Computed values

NbHf2Si2Ge (space group Cmmm)
functional: optB88-vdW
remark: doubtful: it includes the strain energy of another functional's geometry
heat of formation: -0.3 eV per atom

MoAlN2 (space group Pmma)
functional: MACE-MPA-0 (machine-learned potential)
heat of formation: -0.6 eV per atom